Q: What does r2SCAN give for interstitial O₂ in amorphous In-Ga-O (In:Ga = 1:5) (charge -2, as a peroxide ion, with O bonded to Ga at 2.01 Å, Ga at 2.09 Å, and O bonded to In at 2.29 Å, In at 2.39 Å) (remark: a learned potential made the glass)?
A: The oxygen–oxygen bond length is 1.484 Å, the harmonic frequency of the defect's highest localized mode with the host clamped is 874 1/cm and the Bader charge averaged over those O atoms is -0.70 e.